Computed values

Sc2CoAlO6 [R3, no. 146] was studied in DFT-r2SCAN, where its formation energy from the elements equals -3.05 eV per atom.
Mn4Co3Ni [Amm2] was studied in HSE12s, where its computed E_gap equals 0.00 eV.
MnPd6In [Cmmm, no. 65] was studied in DFT-PBEsol, where its net magnetic moment μ equals 0.58 μ_B/atom.
Sr3PbO4 [Pm-3m, no. 221] was studied in DFT-r2SCAN (remark: without LO-TO splitting), where its highest-frequency Γ mode without LO–TO splitting equals 286 cm⁻¹.